Calculated properties

O vacancy in the near-interface region of crystalline monoclinic HfO2(001) on amorphous SiO2, 2.0 Å into the amorphous SiO2 from interface 1, at a site bonded to 2 Si
functional: HISS
remark: one site in one model; a nearby site is lower; a lower state of another sort isn't counted; the same calculation in HSE06 missed its lab check
effective correlation energy U (charge +1): -0.08 eV

bare TiN(100), WF6 adsorbed on a full inhibitor layer of butanethiol (bound by BuSH → C4H9S* + ½ H2; 5.6 per nm²), 1.78 nm² cell
functional: transition-state theory on optB88-vdW//r2SCAN+rVV10
remark: not checked against measurements; its electronic state is in doubt; the reference layer relaxed to a lower form; with estimated vibrations
Arrhenius activation energy of molecular desorption (400 °C): 0.41 eV
log10 of the rate constant of molecular desorption in s⁻¹ (250 °C): 11.5
log10 of the rate constant of molecular desorption in s⁻¹ (400 °C): 12.4
log10 of the rate constant of molecular desorption in s⁻¹ (550 °C): 13.0

the reaction CH2CHC* + O* → CHCHC* + OH* on Rh(111)
functional: rev-vdW-DF2
remark: not checked against measurements
reaction energy (each species adsorbed separately): 0.31 eV

SiHI2 adsorbed on a NiSi(111) surface terminated by nickel and silicon and already carrying 1.9 cyclopentadienyl ligands per square nanometer, 1.54 nm² cell
functional: r2SCAN+rVV10//rev-vdW-DF2
remark: the same calculation in rev-vdW-DF2 missed its lab check on clean surfaces
formation energy (against HI(g), SiH4(g) and H2(g)): -3.05 eV

wurtzite GaN, interstitial nitrogen (N_i), charge -1, Cs symmetry, local vibrational mode: the 5th highest of 5, in a phonon gap
functional: r²SCAN
remark: its lab check passed, but had no case like this
isotope shift of the harmonic wavenumber (¹⁵N in place of ¹⁴N at the defect's N): -5.9 cm-1

cassiterite (SnO2), titanium replacing tin (TiSn), charge +1, spin 1/2, about C2v symmetry, nucleus: Ti with 6 O at 1.85 to 2.21 Å, part of the defect, 2.21 Å from the atom with the most spin
functional: r2SCAN on HSE06 geometries
remark: not checked against measurements
quadrupole coupling eQVzz/h of ⁴⁷Ti: -20.6 MHz

dissociative electron ionisation of an isolated SiClBr2 molecule giving neutral SiBr2, Cl⁺ and 2 outgoing electrons
functional: r2SCAN-D4//ωB97X-D3(BJ)
remark: not checked against measurements
thermochemical threshold energy at 0 K: 16.16 eV

Si(100)-(2×1), with one F on each dimer atom, Zr atom (in Cl3Zr; bonded to 3 Cl, and to 3 F of the surface) of reacted ZrCl4 (split into Cl3FZr (with F from the slab, on F) and Cl (on Si)), coverage 0.85 per nm²
functional: HSE06 ΔSCF on r2SCAN+rVV10 geometries
remark: its lab check passed, but had no case like this; its calibration, in a metal, may not carry over; other products may be lower; less sure, as electrons probably drifted into a level that the hole pulls down; less sure for a transition metal in a compound
core-level Zr 3d5/2 binding energy (from the vacuum level of the adsorbate-free surface, calibrated to one measured line): 188.52 eV

adsorbed layer of P atoms on Ni(111), 0.85 nm² cell
functional: optB88-vdW//rev-vdW-DF2
remark: not checked against measurements
mean formation energy per adsorbate (1.2 per nm², against PH3(g) and H2(g)): -1.59 eV
mean formation energy per adsorbate (4.7 per nm², against PH3(g) and H2(g)): -1.57 eV
mean formation energy per adsorbate (7.1 per nm², against PH3(g) and H2(g)): -1.46 eV
mean formation energy per adsorbate (9.4 per nm², against PH3(g) and H2(g)): -1.31 eV
mean formation energy per adsorbate (11.8 per nm², against PH3(g) and H2(g)): -1.17 eV
mean formation energy per adsorbate (14.2 per nm², against PH3(g) and H2(g)): -0.99 eV

triply charged cation [Ce(H3SiO4)(H2O)7]³⁺ in water, square antiprismatic, singlet, ligand bound by 1 O, protonated at O ×3; ligand, in any protonation state: silicate
functional: B3LYP-D4/C-PCM with 12 explicit outer waters
mean bond length from Ce to the ligand's O: 2.096 Å
mean bond length from Ce to water: 2.469 Å
number of hydrogen bonds donated to the outer waters: 13
number of hydrogen bonds accepted from the outer waters: 3

gaseous SnMeI2, name: diiodo(methyl)tin
functional: B2GP-PLYP-D3(BJ)//ωB97X-D3(BJ)
remark: not checked against measurements
vertical ionization energy: 7.87 eV
adiabatic ionization energy: 7.21 eV
adiabatic electron affinity: 3.21 eV

tetragonal (P42/nmc) Hf0.5Zr0.5O2 with uncompensated vacancies on 3.12% of the O sites, clamped to the polar phase's (111) plane at -2% biaxial strain, in its own lowest orientation, one quasi-random Hf16Zr16O62 cell
functional: r2SCAN+rVV10
remark: the tetragonal cell is distorted, and is tetragonal only on average; the atoms moved further after the cell was relaxed, which leaves some stress
effective coordination number of Hf: 6.4
mean bond length of Hf: 2.119 Å
effective coordination number of Zr: 6.3
mean bond length of Zr: 2.144 Å
effective coordination number of O: 3.3
mean bond length of O: 2.131 Å

the gas-phase dissociative ionization e⁻ + SnFI3 → SnI3 + F⁺ + 2 e⁻
functional: PBE0-D3(BJ)//ωB97X-D3(BJ)
remark: not checked against measurements
thermochemical threshold energy at 0 K: 21.70 eV

the reaction Co(tmeda)Cl2* + AlH(CH3)2* → Co(tmeda)Cl* + AlH(CH3)2Cl* on Al/Co-terminated CoAl(110), tmeda: tetramethylethylenediamine
functional: harmonic transition-state theory on RPBE//rev-vdW-DF2
remark: only an estimate, as no saddle converged; further bonds break past the saddle
log10 of the backward rate constant in s⁻¹ (300 °C, per site at unit coverages): 3.2

gas-phase dissociation SiMe(OEt)2 → Si(OEt)2 + CH3
functional: B2GP-PLYP-D3(BJ)//ωB97X-D3(BJ)
remark: not checked against measurements
bond dissociation energy at 0 K: 1.68 eV

single-atom I adsorbate on the Si termination of tetragonal WSi2(112)
functional: optB88-vdW//rev-vdW-DF2
remark: the same calculation in rev-vdW-DF2 missed its lab check on binding energies
harmonic free energy of adsorption at 10 Pa (200 °C): -1.77 eV
harmonic free energy of adsorption at 10 Pa (300 °C): -1.56 eV
harmonic free energy of adsorption at 10 Pa (400 °C): -1.36 eV